Computed values

| formula | symmetry | method | transverse wave speed c_T in a polycrystalline solid [km s⁻¹] | Θ_D (elastic) [K] |
|---|---|---|---|---|
| SrZrPb2O7 | C2, #5 | GGA-PBEsol | 2.558 | 353.4 |
| LiAgIn2Se2S2 | C2 | MACE-MPA-0+D3(BJ) (machine-learned potential) | 1.679 | 193.0 |